{"formula": "(001)-oriented monoclinic HfO2 on amorphous SiO2", "case": "Hf atom (bonded to 6 O at 2.02 to 2.24 Å; 2.1 Å from the defect's centre; 4.0 Å into the monoclinic HfO2 from the interface) at an O vacancy (charge -1; spin moment 1 μB; 2.5 Å into the monoclinic HfO2 from the interface) in a stack", "xc": "HSE06 ΔSCF", "remark": "atoms' shifts narrowly missed their lab check; one small model of the interface; the mean of any spin-split line; includes a move of the unpaired electrons, which photoemission may not show; the frozen core made Hf's shifts 21% too large in test molecules", "ΔBE (Hf 4f, same atom, with defect minus without) [eV]": -1.69}